Computed values

With rev-vdW-DF2, we obtain for the reaction Si3H8* + Br* → SiH3SiH2SiH2* + HBr* on Si-terminated hexagonal MoSi2(10-11) a Si-H separation at the saddle point for the dissociating bond of 1.84 Å, a forming H-Br bond distance at the TS of 1.83 Å, a rigid-slab imaginary frequency at the first-order saddle point, given as a positive number of 823 1/cm, a transition-state net Bader charge of the adsorbate of -0.27 e and a ZPE correction to the forward barrier of -0.10 eV.